Simulation summary

At the HSE06 on r2SCAN geometries level, a Ga atom (bonded to 5 O at 1.84 to 2.05 Å) in amorphous In-Ga oxide (In:Ga = 1:2) (defect-free, quenched sample 5) (remark: such values missed their lab check; a learned potential made the glass) shows a quadrupole coupling C_Q of ⁷¹Ga of -15.6 MHz.
At the rev-vdW-DF2 level, Rh(CH<sub>2</sub>CHCH<sub>2</sub>)<sub>3</sub>* on NH-precovered Rh(211), 7.9 NH nm⁻² (1.78 nm² cell) (remark: this method missed its lab check on clean surfaces; an adsorbed state may be short-lived) shows an adsorption energy (negative if bound) of -1.71 eV.
At the HSE06 ΔSCF on r2SCAN+rVV10 geometries level, a surface Zr atom (bonded to 6 O, and to O of the adsorbate; 1.3 Å below the adsorbate-free surface's top heavy atom; one of 3 alike) beside intact adsorbed Si(OEt)4 on bare monoclinic-phase ZrO<sub>2</sub> (-111) substrate (coverage 0.75 per nm²) (remark: its lab check passed, but had no case like this; its calibration, in a metal, may not carry over; less sure for a transition metal in a compound) shows a core-level Zr 3d5/2 binding energy (from the vacuum level of the adsorbate-free surface, calibrated to one measured line) of 186.96 eV.
According to RPBE, Si-site C at the coincidence heterointerface of NiSi<sub>2</sub>(111) and cubic (3C) SiC(111) with both surfaces terminated by Si (one solute atom per 1.13 nm², matched at 9:13 surface cells, rotated by 13.9°, SiC strained by 2.9% and 2.9%) (remark: not checked against measurements; an idealized interface, with no sites tried inside the SiC; the solute relaxes over 1 Å off that site) has a segregation energy from its most stable form, off the lattice sites beside an empty Si site, in bulk NiSi2 (negative if bound) (most stable site) of -1.76 eV.